DFT results

We ran PBEsol (partly with r²SCAN force constants) + T-matrix and Boltzmann transport on P on As's site in zinc-blende GaAs in F-43m (neutral) (remark: the same calculation in r2SCAN missed its lab check) and found that its kL (300 K, defect conc. 1e17 cm⁻³) is 35.9 W/m·K, its kL (300 K, defect conc. 1e18 cm⁻³) is 35.9 W/m·K, its phonon thermal conductivity at 300 K and a defect density of 1 × 10¹⁹ cm⁻³ is 35.5 W/m·K, its lattice thermal conductivity κL (300 K, 1e20 defects/cm³) is 32.2 W/m·K and its lattice part of the thermal conductivity at 300 K with 1 × 10²¹ defects per cm³ is 20.7 W/m·K.
When interstitial Si in alpha-Al2O3 in R-3c (charge +4, no free-carrier scattering, 1e20 defects/cm³) is calculated with PBEsol (partly with r²SCAN force constants) + T-matrix and Boltzmann transport (remark: the same calculation in r2SCAN missed its lab check on dopants that give free carriers; the defect's scattering is probably a little low), the lattice thermal conductivity perpendicular to the c axis at 300 K is 26.2 W/m·K and the lattice thermal conductivity along the c axis at 300 K is 26.2 W/m·K.
We ran PBEsol (partly with r²SCAN force constants) + T-matrix and Boltzmann transport on the point defect Fe_i in 4H-SiC (4H polytype, charge -2, no free-carrier scattering, 1e20 defects/cm³) (remark: the same calculation in r2SCAN missed its lab check on dopants that give free carriers; the defect's scattering is probably a little low; from a small supercell, whose images affect the defect strongly) and found that its lattice thermal conductivity perpendicular to the c axis at 300 K is 192 W/m·K and its lattice thermal conductivity along the c axis at 300 K is 172 W/m·K.
We ran PBEsol (partly with r²SCAN force constants) + T-matrix and Boltzmann transport on the point defect Re_In in InP (neutral, 1e20 defects/cm³) (remark: the same calculation in r2SCAN missed its lab check; from a small supercell, whose images affect the defect strongly) and found that its lattice thermal conductivity (T = 300 K, boundary mean free path Λb = 20 nm) is 3.64 W/m·K, its lattice thermal conductivity (T = 300 K, boundary mean free path Λb = 100 nm) is 7.97 W/m·K and its lattice thermal conductivity (T = 300 K, boundary mean free path Λb = 1000 nm) is 16.5 W/m·K.
We ran PBEsol (partly with r²SCAN force constants) + T-matrix and Boltzmann transport on the point defect N_O in monoclinic Ga2O3 (threefold (two tetrahedral Ga neighbors) O site, neutral, 1 unpaired electron, 1e20 defects/cm³, averaged over directions) (remark: the same calculation in r2SCAN missed its lab check; leaves out scattering by the defect's spin or reorientation) and found that its lattice thermal conductivity (T = 300 K, boundary mean free path Λb = 20 nm) is 5.63 W/m·K, its lattice thermal conductivity (T = 300 K, boundary mean free path Λb = 100 nm) is 9.17 W/m·K and its lattice thermal conductivity (T = 300 K, boundary mean free path Λb = 1000 nm) is 13.8 W/m·K.
When Mn on Si's site in beta-Si3N4 in P63/m (charge -2, 5 unpaired electrons, no free-carrier scattering, averaged over directions) is calculated with PBEsol (partly with r²SCAN force constants) + T-matrix and Boltzmann transport (remark: the same calculation in r2SCAN missed its lab check on dopants that give free carriers; the defect's scattering is probably a little low; leaves out scattering by the defect's spin or reorientation; may not be converged in the phonon mesh; this method makes the pure crystal's conductivity far too high), the kL (300 K, defect conc. 1e17 cm⁻³) is 162 W/m·K, the kL (300 K, defect conc. 1e18 cm⁻³) is 157 W/m·K, the phonon thermal conductivity at 300 K and a defect density of 1 × 10¹⁹ cm⁻³ is 125 W/m·K and the lattice thermal conductivity κL (300 K, 1e20 defects/cm³) is 61.4 W/m·K.
When the point defect Ag_Si in Si (charge +1, no free-carrier scattering) is calculated with HSE06 (partly with r²SCAN force constants) + T-matrix and Boltzmann transport (remark: the same calculation in r2SCAN missed its lab check on dopants that give free carriers; may not be converged in the phonon mesh; rough, as its electronic state depends on the k-points; rough, as an atom is too loosely held to be harmonic; the force constants are rough), the kL (300 K, defect conc. 1e17 cm⁻³) is 170 W/m·K, the kL (300 K, defect conc. 1e18 cm⁻³) is 151 W/m·K, the phonon thermal conductivity at 300 K and a defect density of 1 × 10¹⁹ cm⁻³ is 98.4 W/m·K and the lattice thermal conductivity κL (300 K, 1e20 defects/cm³) is 36.9 W/m·K.
We ran r²SCAN + T-matrix and Boltzmann transport on Ga on Al's site in zinc-blende AlP in F-43m (neutral, 1e20 defects/cm³) (remark: this method missed its lab check) and found that its lattice thermal conductivity (T = 300 K, boundary mean free path Λb = 20 nm) is 12.0 W/m·K, its lattice thermal conductivity (T = 300 K, boundary mean free path Λb = 100 nm) is 25.3 W/m·K and its lattice thermal conductivity (T = 300 K, boundary mean free path Λb = 1000 nm) is 43.5 W/m·K.